Computed values

Crystal  Case  Method  Remark  Nuclear quadrupole coupling constant C_Q of ¹⁷O [MHz]  η (EFG)
amorphous-phase InGaZnO4  O atom (bonded to 1 In and 2 Ga; 3.14 Å from the defect) at an O vacancy (charge +2; the missing O was bonded to 1 In, 1 Ga and 1 Zn; nearest metals Zn at 2.0 Å, Ga at 2.3 Å, In at 2.5 Å, Ga at 3.1 Å and Ga at 3.3 Å)  r²SCAN  such values missed their lab check; a learned potential made the glass  5.60  0.42